First-principles data

Within r2SCAN meta-GGA, a metal with a share of the trapped electrons at interstitial H (charge -1; with two electrons trapped on metals) in amorphous InGaZnO₄ quenched at 270 K/ps (remark: such values missed their lab check, which had only other elements; a learned potential made the glass; some sites may ionize in a larger cell; some sites aren't minima in HSE06; some sites include a lasting rearrangement of the glass; most sites are probably less stable than at charge +1) is found to have a size of the quadrupole coupling C_Q of ¹¹⁵In (mean over 35 sites where that is In) of 303 MHz, a size of the quadrupole coupling C_Q of ¹¹⁵In (lowest of 35 sites where that is In) of 111 MHz, a size of the quadrupole coupling C_Q of ¹¹⁵In (highest of 35 sites where that is In) of 540 MHz, a scatter (1σ) of the size of the quadrupole coupling C_Q of ¹¹⁵In (over 35 sites where that is In) of 85 MHz, a size of the quadrupole coupling C_Q of ¹¹⁵In (mean over the 15 sites where it's bonded to 3 O) of 341 MHz and a size of the quadrupole coupling C_Q of ¹¹⁵In (mean over the 15 sites where it's bonded to 4 O) of 276 MHz.
A metal with a share of the trapped electrons at interstitial H (charge -1; with two electrons trapped on metals) in In-Ga-Zn oxide (amorphous, 4:1:1 metal atomic ratio) was studied in r2SCAN meta-GGA (remark: such values missed their lab check, which had only other elements; a learned potential made the glass; some sites may ionize in a larger cell; some sites aren't minima in HSE06; most sites include a lasting rearrangement of the glass; most sites are probably less stable than at charge +1), where its size of the quadrupole coupling C_Q of ¹¹⁵In (mean over the 4 sites where it's bonded to 5 O) equals 265 MHz.
Within LAK on r²SCAN geometries, the metal atom (of those within 4 Å) whose 1s level changes most at interstitial H (charge +1) in amorphous In-Ga oxide (In:Ga = 2:1) (remark: such values missed their lab check, which had only other elements; a learned potential made the glass; some sites include a lasting rearrangement of the glass) is found to have a size of the quadrupole coupling C_Q of ¹¹⁵In (mean over 6 sites where that is In) of 237 MHz, a size of the quadrupole coupling C_Q of ¹¹⁵In (lowest of 6 sites where that is In) of 141 MHz, a size of the quadrupole coupling C_Q of ¹¹⁵In (highest of 6 sites where that is In) of 356 MHz and a scatter (1σ) of the size of the quadrupole coupling C_Q of ¹¹⁵In (over 6 sites where that is In) of 88 MHz.
The nearest metal to an H on metal at an O vacancy holding two H (charge +2) in In-Ga-Zn oxide (amorphous, 4:2:3 metal atomic ratio) was studied in HSE06 on r²SCAN geometries (remark: such values missed their lab check, which had only other elements; a learned potential made the glass), where its size of the quadrupole coupling C_Q of ¹¹⁵In (mean over 4 sites where that is In) equals 279 MHz, its size of the quadrupole coupling C_Q of ¹¹⁵In (lowest of 4 sites where that is In) equals 204 MHz, its size of the quadrupole coupling C_Q of ¹¹⁵In (highest of 4 sites where that is In) equals 361 MHz and its scatter (1σ) of the size of the quadrupole coupling C_Q of ¹¹⁵In (over 4 sites where that is In) equals 75 MHz.
Within HSE06 on r²SCAN geometries, a metal with a share of the trapped electrons at interstitial H (charge -1; with two electrons trapped on metals) in amorphous indium gallium oxide with an atomic In:Ga ratio of 1:1 (remark: such values missed their lab check, which had only other elements; a learned potential made the glass; some sites may ionize in a larger cell; some sites aren't minima in HSE06; most sites include a lasting rearrangement of the glass; most sites are probably less stable than at charge +1) is found to have a size of the quadrupole coupling C_Q of ¹¹⁵In (mean over 23 sites where that is In) of 319 MHz, a size of the quadrupole coupling C_Q of ¹¹⁵In (lowest of 23 sites where that is In) of 167 MHz, a size of the quadrupole coupling C_Q of ¹¹⁵In (highest of 23 sites where that is In) of 466 MHz, a scatter (1σ) of the size of the quadrupole coupling C_Q of ¹¹⁵In (over 23 sites where that is In) of 78 MHz, a size of the quadrupole coupling C_Q of ¹¹⁵In (mean over the 5 sites where it's bonded to 3 O) of 408 MHz and a size of the quadrupole coupling C_Q of ¹¹⁵In (mean over the 9 sites where it's bonded to 4 O) of 309 MHz.
Within LAK on r²SCAN geometries, the metal atom (of those within 4 Å) whose 1s level changes most at interstitial H (charge +1) in In-Ga-Zn oxide (amorphous, 2:1:1 metal atomic ratio) (remark: such values missed their lab check, which had only other elements; a learned potential made the glass; some sites include a lasting rearrangement of the glass) is found to have a size of the quadrupole coupling C_Q of ¹¹⁵In (mean over 17 sites where that is In) of 252 MHz, a size of the quadrupole coupling C_Q of ¹¹⁵In (lowest of 17 sites where that is In) of 117 MHz, a size of the quadrupole coupling C_Q of ¹¹⁵In (highest of 17 sites where that is In) of 361 MHz, a scatter (1σ) of the size of the quadrupole coupling C_Q of ¹¹⁵In (over 17 sites where that is In) of 75 MHz, a size of the quadrupole coupling C_Q of ¹¹⁵In (mean over the 9 sites where it's bonded to 5 O) of 262 MHz and a size of the quadrupole coupling C_Q of ¹¹⁵In (mean over the 8 sites where it's bonded to 6 O) of 240 MHz.
Within r2SCAN meta-GGA, a metal with a share of the trapped electrons at an O vacancy (charge 0) in amorphous In-Ga-Zn oxide (In:Ga:Zn = 5:1:3) (remark: such values missed their lab check, which had only other elements; a learned potential made the glass; some sites may ionize in a larger cell; some sites aren't minima in HSE06) is found to have a size of the quadrupole coupling C_Q of ¹¹⁵In (mean over the 6 sites where it's bonded to 5 O) of 175 MHz.
Within LAK on r²SCAN geometries, a metal with a share of the trapped electrons at an O vacancy holding one H (charge -1; with two electrons trapped on metals) in In-Ga-Zn oxide (amorphous, 5:1:6 metal atomic ratio) (remark: such values missed their lab check, which had only other elements; a learned potential made the glass; most sites may ionize in a larger cell; some sites aren't minima in HSE06; some sites include a lasting rearrangement of the glass; most sites are probably less stable than at charge +1) is found to have a size of the quadrupole coupling C_Q of ¹¹⁵In (mean over the 5 sites where it's bonded to 4 O) of 206 MHz.
Within LAK on r²SCAN geometries, a metal with a share of the trapped electrons at an O vacancy (charge 0) in amorphous indium zinc oxide with an atomic In:Zn ratio of 2:1 (remark: such values missed their lab check, which had only other elements; a learned potential made the glass; some sites may ionize in a larger cell) is found to have a size of the quadrupole coupling C_Q of ¹¹⁵In (mean over 7 sites where that is In) of 202 MHz, a size of the quadrupole coupling C_Q of ¹¹⁵In (lowest of 7 sites where that is In) of 140 MHz, a size of the quadrupole coupling C_Q of ¹¹⁵In (highest of 7 sites where that is In) of 251 MHz and a scatter (1σ) of the size of the quadrupole coupling C_Q of ¹¹⁵In (over 7 sites where that is In) of 42 MHz.
A metal with a share of the trapped electrons at interstitial H (charge -1; with two electrons trapped on metals) in amorphous In-Ga-Zn oxide (In:Ga:Zn = 1:1:2) was studied in r2SCAN meta-GGA (remark: such values missed their lab check, which had only other elements; a learned potential made the glass; some sites may ionize in a larger cell; some sites aren't minima in HSE06; most sites include a lasting rearrangement of the glass; most sites are probably less stable than at charge +1), where its size of the quadrupole coupling C_Q of ¹¹⁵In (mean over 20 sites where that is In) equals 295 MHz, its size of the quadrupole coupling C_Q of ¹¹⁵In (lowest of 20 sites where that is In) equals 93 MHz, its size of the quadrupole coupling C_Q of ¹¹⁵In (highest of 20 sites where that is In) equals 411 MHz, its scatter (1σ) of the size of the quadrupole coupling C_Q of ¹¹⁵In (over 20 sites where that is In) equals 97 MHz, its size of the quadrupole coupling C_Q of ¹¹⁵In (mean over the 8 sites where it's bonded to 3 O) equals 325 MHz and its size of the quadrupole coupling C_Q of ¹¹⁵In (mean over the 9 sites where it's bonded to 4 O) equals 308 MHz.
A metal with a share of the trapped electrons at interstitial H (charge -1; with two electrons trapped on metals) in In-Ga-Zn oxide (amorphous, 3:1:2 metal atomic ratio) was studied in HSE06 on r²SCAN geometries (remark: such values missed their lab check, which had only other elements; a learned potential made the glass; most sites may ionize in a larger cell; some sites aren't minima in HSE06; some sites include a lasting rearrangement of the glass; most sites are probably less stable than at charge +1), where its size of the quadrupole coupling C_Q of ¹¹⁵In (mean over the 6 sites where it's bonded to 5 O) equals 172 MHz.